rev-vdW-DF2 gives the reaction HfCpNCl2* → HfCpNCl* + Cl* on Hf/N-terminated HfN(100) a Hf-Cl distance in the transition state (breaking bond) of 3.51 Å, a magnitude of the transition state's imaginary frequency (rigid slab) of 23 cm-1, a net Bader charge on the adsorbate in the transition state of -1.43 e and a zero-point correction to the forward barrier of -0.01 eV.